When ReP$_{4}$ in Pbca is calculated with r2SCAN, the energy of formation is -0.40 eV/atom.

We ran r2SCAN on LiNbN$_{2}$ in Fdd2 and found that its energy of formation is -1.13 eV/atom.

When NaTi$_{2}$Te$_{2}$Se in R-3m is calculated with r2SCAN, the energy of formation is -1.03 eV/atom.

We ran r2SCAN on Ti$_{3}$P$_{4}$ in I-43d and found that its energy of formation is -0.86 eV/atom.

We ran r2SCAN on Be2Al3B4 in P-3m1 and found that its energy of formation is 0.14 eV/atom.

We ran r2SCAN on ZnTa$_{2}$S$_{4}$ in Pnnm and found that its energy of formation is -1.10 eV/atom.

We ran PBE on Ca2Sn in Pnma and found that its energy of formation is -0.66 eV/atom.

When TiNbGaC in R-3m is calculated with r2SCAN, the energy of formation is -0.68 eV/atom.

We ran r2SCAN on CsAgHgS$_{2}$ in I-4m2 and found that its energy of formation is -0.59 eV/atom.

We ran r2SCAN on ThOsPtSi$_{2}$ in P4/nmm and found that its energy of formation is -1.03 eV/atom.

We ran r2SCAN on CaNiC$_{2}$ in Cc and found that its energy of formation is -0.27 eV/atom.

We ran PBE on Eu3Pt7B2 in R-3m and found that its energy of formation is -0.86 eV/atom.

We ran r2SCAN on monoclinic Cl2EuN2Sr3 in Cm and found that its energy of formation is -1.70 eV/atom.

When CsZrSe$_{2}$ in R-3m is calculated with r2SCAN+rVV10, the energy of formation is -1.56 eV/atom.

We ran r2SCAN on SD-Li$_{2}$PO$_{2}$N and found that its energy of formation is -2.05 eV/atom.

We ran r2SCAN+rVV10 on PbCr$_{3}$O$_{6}$ in C2/m and found that its energy of formation is -2.13 eV/atom.

When SmMgSn in I4/mmm is calculated with r2SCAN, the energy of formation is -0.70 eV/atom.

We ran PBE on PdCl2 in P-3m1 and found that its energy of formation is -0.55 eV/atom. Measurements on PdCl2 (phase not stated) find a formation enthalpy of -199 kJ/mol (298 K).

When LaZr2Zn6 in P6/mmm is calculated with PBE, the energy of formation is -0.33 eV/atom.

We ran r2SCAN on HfTaCo$_{4}$ in P4/mmm and found that its energy of formation is -0.15 eV/atom.

When Li$_{13}$Al$_{2}$Si$_{3}$ in P-3m1 is calculated with PBE, the energy of formation is -0.23 eV/atom.

We ran r2SCAN+rVV10 on Cs2SnI2Cl2 in Fmm2 and found that its energy of formation is -1.60 eV/atom.

When Ti$_{3}$Co$_{2}$PdSb$_{3}$ in Imm2 is calculated with r2SCAN, the energy of formation is -0.60 eV/atom.

When V$_{2}$O$_{3}$ in C2/c is calculated with r2SCAN+U, the energy of formation is -2.51 eV/atom. Measurements on V2O3 (hexagonal, R-3c) find a formation enthalpy of -1218.8 kJ/mol (298 K).